First-principles data

optPBE-vdW run on Ti6Mo2AlCo3 [Cmmm, no. 65] finished: computed band gap = 0.00 eV
r²SCAN+rVV10 run on PtGeS2Se [C2/m, no. 12], neutral S-on-Ge antisite defect (S_Ge), 30-atom supercell, elemental reference states finished: formation energy = 3.01 eV
HSE06 run on Ni4Al [C2/m, no. 12] finished: density of states within about 0.4 eV of the Fermi level = 0.688 states/eV per atom
PBEsol run on Co4Ni5(100) surface [I4/mmm, no. 139], 14.7 Å slab finished: density of states within about 0.2 eV of the Fermi level = 1.146 states/eV per atom, spin polarisation near the Fermi level = -70.14 %, largest spin moment on one atom = 1.927 μB
EV93 run on Pd15AgSn4 [P4/mmm], neutral Sn vacancy (site 1 of 2), 40-atom cell finished: density of states within about 0.4 eV of the Fermi level = 0.689 states/eV per atom
HSE06 run on VPd2NiGe2(001) surface [P-4m2, no. 115], 19.9 Å slab (remark: doubtful: it includes the strain energy of another functional's geometry) finished: surface energy = 0.76 J/m²
HSE06 run on Cu3Sn [P63/mmc, no. 194], Hf substituting for Sn (Hf_Sn), substitution level 1/6 finished: density of states within about 0.4 eV of the Fermi level = 0.246 states/eV per atom
LC-ωPBE run on YTlSSe [P63mc], P substituting for S, 1 in 8 (remark: doubtful) finished: computed widest gap near the Fermi level = 4.456 eV, net spin moment of the cell = 1 μB, largest spin moment on one atom = 0.554 μB